Calculated properties

GdTiO3 in Pnma by r2SCAN+U -> net spin moment 1.20 μB/atom [measured: saturation moment per atom 1.16 μB (at high field, magnetization)]
Magnéli phase V8O15 by r2SCAN+U -> largest atomic magnetic moment 1.35 μ_B, saturation magnetic polarisation Js 0.50 T, absolute spin polarisation at the Fermi level 100 %, energy of the lowest non-ferromagnetic order relative to the ferromagnetic state 7 meV per magnetic atom
lanthanum cobaltate in C2/c, #15 by HSE06 -> net spin moment 0.40 μB/atom [measured: LaCoO3 (phase not stated): saturation moment per atom 0.14 μB (film, 10 K, epitaxially strained on LSAT(111))]
LiHC2O2 in P21/c, #14 by r2SCAN+rVV10 -> ΔEf -1.10 eV atom⁻¹
MnBaGeS4 in Fdd2, #43 by PBEsol+DMFT at 600 K -> magnetic-ion contribution to the states at the poorer edge of that gap 4 %
Ti2Ni in I4/mmm by r2SCAN -> bulk modulus B0 152 GPa
Rb2SiS3 in C2/m, #12, (11-1) facet by r2SCAN -> E_surf 0.17 J/m²
SrH4P2O6 in P-1, #2 by G0W0 from r2SCAN (with r2SCAN's spin-orbit coupling added) -> calculated G0W0+SOC direct band gap 10.39 eV, calculated minimum direct gap minus fundamental gap from G0W0 with spin-orbit coupling 0.04 eV